hexagonal PtRuRe6 [P-6m2]
functional: time-dependent r2SCAN
main peak of electron energy loss by TDDFT: 29.3 eV

tetragonal AlP [P4_2/mnm]
functional: time-dependent r2SCAN
main peak of electron energy loss by TDDFT: 16.6 eV